Computed values

crystal	symmetry	theory	result
La$_6$MgFe$_2$ intermetallic	Immm, orthorhombic	r²SCAN	saturation magnetisation μ_0M_s 0.017 T; degree of spin polarisation at the Fermi energy 0.0 %
Y$_2$BC$_2$	I4/mmm, tetragonal	r²SCAN	average volume per atom 14.5 Å3/atom